## orthorhombic Fe<sub>2</sub>AgS<sub>3</sub> (Cmce), Cd incorporated on the Ag sublattice (Cd<sub>Ag</sub>), 1/4 substitution
DFT-HSE06 results
substitution energy E<sub>sub</sub>: -0.61 eV